DFT results

DFT (r2SCAN) predicts that ZrV2CrC4 (space group R3m) has a mass density of 6.134 g/cc, a mean NN distance of 2.125 Å, a cell parameter a of 3.061 Å, a unit cell dimension c of 29.34 Å and a mean bond length between the V site and its 6 nearest neighbours of 2.112 Å.

DFT (r2SCAN) predicts that Ru$_2$Nb$_2$GeSi (space group Pmc2$_1$) has a mass density of 8.947 g/cc, a mean NN distance of 2.513 Å, a cell parameter a of 3.899 Å, a b of 7.325 Å, a unit cell dimension c of 6.351 Å and a mean bond length between the Ru site and its 4 nearest neighbours of 2.434 Å.

DFT (r2SCAN) predicts that Al2In2NPAs2 (space group Aem2) has a mass density of 4.678 g/cc, a mean NN distance of 2.229 Å, a cell parameter a of 7.826 Å, a b of 7.888 Å and a unit cell dimension c of 11.01 Å.

DFT (r2SCAN) gives CuCo$_2$NbTi (space group P4$_2$/mnm) a mass density of 7.959 g/cc, a mean NN distance of 2.445 Å, a cell parameter a of 6.793 Å and a unit cell dimension c of 5.828 Å.

DFT (r2SCAN) predicts that Mg$_2$Sn$_2$PbTe$_5$ (space group I4mm) has a mass density of 6.103 g/cc, a mean NN distance of 3.006 Å, a cell parameter a of 4.458 Å, a unit cell dimension c of 30.97 Å and a mean bond length between the Mg site and its 6 nearest neighbours of 3.080 Å.

hybrid DFT (HSE06) predicts that HfBi$_2$PbO$_6$ (space group R3) has a mass density of 9.423 g/cc, a mean NN distance of 2.163 Å and a cell parameter a of 6.026 Å.

hybrid DFT (HSE06) predicts that ZnPbMg$_2$Se$_4$ (space group Pm) has a mass density of 4.814 g/cc, a mean NN distance of 2.555 Å, a cell parameter a of 7.073 Å, a b of 4.225 Å, a unit cell dimension c of 8.077 Å and a conventional unit cell angle β of 114.4 °.

DFT (r2SCAN) predicts that BeHg3S2Se2 (space group R3m) has a mass density of 7.001 g/cc, a mean NN distance of 2.427 Å, a cell parameter a of 4.065 Å, a unit cell dimension c of 41.41 Å and a mean bond length between the Hg site and its 4 nearest neighbours of 2.597 Å.

DFT (r2SCAN) predicts that PdSi$_2$ (space group I4/mmm) has a mass density of 5.995 g/cc, a mean NN distance of 2.384 Å, a cell parameter a of 3.533 Å, a unit cell dimension c of 7.216 Å and a shortest Pd–X distance (X any atom) of 2.426 Å.

r2SCAN+D3(BJ) gives PtSn$_3$S$_8$ (space group P-3m1) a mass density of 5.121 g/cc, a mean NN distance of 2.521 Å, a cell parameter a of 3.627 Å and a mean bond length between the Sn site and its 6 nearest neighbours of 2.560 Å.

DFT-PBEsol predicts that Cu$_3$Mn$_2$Zr (space group P4/mmm) has a mass density of 7.889 g/cc, a mean NN distance of 2.567 Å, a cell parameter a of 2.998 Å, a unit cell dimension c of 9.175 Å and a mean distance between the Cu site and its first-shell neighbors of 2.743 Å.

DFT (r2SCAN) predicts that Zr2Ru3CoSi2Ge (space group Amm2) has a mass density of 8.294 g/cc, a mean NN distance of 2.483 Å, a cell parameter a of 3.840 Å, a b of 10.58 Å, a unit cell dimension c of 6.637 Å and a mean bond length between the Co site and its 7 nearest neighbours of 2.608 Å.

DFT (r2SCAN) predicts that Ba$_2$Cu$_2$PBiO (space group Cm) has a mass density of 6.365 g/cc, a mean NN distance of 2.337 Å, a cell parameter a of 13.38 Å, a b of 3.984 Å, a unit cell dimension c of 7.539 Å and a conventional unit cell angle β of 121.4 °.

DFT (r2SCAN) gives NbIr$_2$Ge$_2$ (space group I4/mmm) a mass density of 12.82 g/cc, a mean NN distance of 2.514 Å, a cell parameter a of 3.975 Å, a unit cell dimension c of 10.21 Å and a mean bond length between the Ir site and its 4 nearest neighbours of 2.420 Å.

DFT-PBEsol gives Si$_3$ZrO$_8$ (space group P-42m) a mass density of 4.319 g/cc, a mean NN distance of 1.703 Å, a cell parameter a of 4.445 Å, a unit cell dimension c of 5.906 Å and a mean bond length between the Si site and its 4 nearest neighbours of 1.689 Å.

DFT (r2SCAN) predicts that NaC (space group Fm-3m) has a mass density of 1.829 g/cc, a mean NN distance of 2.514 Å, a cell parameter a of 5.028 Å and a shortest Na–X distance (X any atom) of 2.514 Å. Experimentally, NaC (tetragonal, I41/acd) has a density of 1.575 g/cm³.